Simulation summary

r²SCAN-L run on La2GaCoO6 (R-3) (remark: doubtful: the cell isn't fully relaxed) finished: heat of formation = -2.71 eV atom⁻¹
DFT-PBEsol run on Ca₂MgTe₃ (P-3m1, no. 164) finished: heat of formation = -1.36 eV atom⁻¹
MACE-MPA-0 (machine-learned potential) run on Cu₃ZnGa₂ (P4/mmm, no. 123) finished: heat of formation = -0.04 eV atom⁻¹
DFT-HSE06 run on Y₆Si₃TeS₂ (C2/m, no. 12) finished: heat of formation = -1.45 eV atom⁻¹